| formula | space group | method | result |
|---|---|---|---|
| TlEuW$_{2}$O$_{8}$ | C2/c | r2SCAN | hole effective mass along [010] 2.0 m0; hole effective mass at 4° from the a axis 2.1 m0; effective mass of holes at 4° to the ab-plane normal 2.6 m0 |
| ScZrTi | P$\bar{3}$m1 | r2SCAN | CIELAB lightness 81; a* value 0.00; CIELAB b* 2; chroma in the CIE L*a*b* colour space 2 |
| Ni$_{2}$Co$_{3}$S$_{8}$ | P6$_{3}$mc | r2SCAN | single-crystal elastic constant C11 192 GPa; single-crystal elastic constant C12 75.7 GPa; single-crystal elastic constant C13 72.2 GPa; single-crystal elastic constant C33 151 GPa; single-crystal elastic constant C44 41.6 GPa |
| Fe$_{3}$IrPt$_{4}$ | Pmma | r2SCAN | magnetization 1.14 T; spin polarization at E$_{F}$ -12 % |